DFT results

* TlSb2O6 (P-31m): r²SCAN formation enthalpy -1.34 eV/atom
* monoclinic barium iron oxide (Ba4Fe4O11) (No. 8): r²SCAN formation enthalpy -2.29 eV/atom
* rhombohedral nickel titanium sulfide (NiTi3S6) (No. 148): GGA-PBE formation enthalpy -1.22 eV/atom
* tetragonal CePt2Be4 intermetallic (No. 136): GGA-PBE formation enthalpy -0.55 eV/atom
* cubic lithium strontium palladium hydride (LiSr2PdH6) (No. 225): r²SCAN formation enthalpy -0.51 eV/atom
* cubic titanium platinum aluminum nitride (Ti6PtAlN2) (No. 225): r²SCAN formation enthalpy -1.19 eV/atom
* monoclinic lithium iron oxide (Li2FeO3) (No. 9): r2SCAN+U formation enthalpy -1.82 eV/atom
* cubic LiIrAl2 intermetallic (No. 225): r²SCAN formation enthalpy -0.78 eV/atom
* Cs2Hg3I8 (Cm): r2SCAN+rVV10 formation enthalpy -0.80 eV/atom
* orthorhombic yttrium ruthenium silicide (Y3Ru2Si3) (No. 63): r²SCAN formation enthalpy -0.91 eV/atom
* Cs3Tl4Fe2F11 (I4/mmm): r2SCAN+U formation enthalpy -2.39 eV/atom
* tetragonal barium niobium oxide (Ba3Nb4O12) (No. 123): r²SCAN formation enthalpy -3.10 eV/atom
* cubic AgSbS2 (silver antimony sulfide) (No. 227): HSE formation enthalpy -0.16 eV/atom [expt.: AgSbS2 (phase not stated): formation enthalpy = -103 kJ/mol (298 K, EMF)]
* hexagonal ZrTi5Al3 intermetallic (No. 187): r²SCAN formation enthalpy -0.34 eV/atom
* rhombohedral lithium iron oxide (Li3Fe5O12) (No. 146): r²SCAN formation enthalpy -1.58 eV/atom
* MgCo2Sn (I4/mmm): r²SCAN formation enthalpy 0.04 eV/atom
* monoclinic KAlH4 (potassium alanate) (No. 15): HSE formation enthalpy -0.23 eV/atom [expt.: KAlH4 (Pnma): formation enthalpy = -183.7 kJ/mol (single crystal, 298 K)]
* NdMg2Cd (Fm-3m): r²SCAN formation enthalpy -0.20 eV/atom
* triclinic CdS2O7 (cadmium disulfate) (No. 2): r²SCAN formation enthalpy -1.41 eV/atom
* tetragonal ZrVW8 intermetallic (No. 85): GGA-PBE formation enthalpy 0.01 eV/atom
* trigonal SrGe3Br6 (No. 156): r2SCAN+rVV10 formation enthalpy -1.00 eV/atom
* cubic Li3PSe4 (lithium tetraselenophosphate) (No. 217): HSEsol formation enthalpy -0.84 eV/atom
* tetragonal sodium palladium germanide (NaPdGe) (No. 121): r²SCAN formation enthalpy -0.35 eV/atom
* tetragonal lanthanum copper oxide (La2Cu2O5) (No. 123): r²SCAN formation enthalpy -2.30 eV/atom